| Crystal | Space group | Method | Result |
|---|---|---|---|
| triclinic C19H15N2P | P-1 | r²SCAN+rVV10 | me* at 4° from [101] 2.5 mₑ; electron effective mass at 13° from the normal to the ac plane 5.2 mₑ; electron effective mass at 23° from the a axis 20 mₑ |
| trigonal InSnVCl6 | P312 | r²SCAN+U+rVV10 | number of 3d electrons per vanadium atom in filled states 3.4; occupied V 3d band center relative to the valence band maximum -2.49 eV; number of 3p electrons per chlorine atom in filled states 5.4; occupied Cl 3p band center relative to the valence band maximum -3.31 eV |